Calculated properties

Calculations on TaNbN2 [Imm2] (+3% uniaxial strain along [001], other dimensions held) with PBE (remark: doubtful) yield a density of states within about 0.2 eV of the Fermi energy of 0.064 states/eV per atom.
Calculations on B1 CdSe with PBE (remark: doubtful) yield a density of states within about 0.2 eV of the Fermi energy of 0.174 states/eV per atom.
With r²SCAN, we obtain for Ni$_4$GeSi$_3$ [R3, rhombohedral] (-1% biaxial strain in the (11-20) plane) a density of states within about 0.2 eV of the Fermi energy of 0.310 states/eV per atom, an E$_{strained}$ − E$_{unstrained}$ of 1.936 meV atom⁻¹ and a direction-averaged in-plane stress σ$_{ip}$ (positive for tension) of -2.659 GPa.
Calculations on Hf2ZrNiSi4 [Pm] (+2% uniaxial strain along [010]) with r²SCAN yield a density of states within about 0.2 eV of the Fermi energy of 0.450 states/eV per atom, an E$_{strained}$ − E$_{unstrained}$ of 2.692 meV atom⁻¹ and a σ$_{uniaxial}$ (tensile > 0) of 2.786 GPa.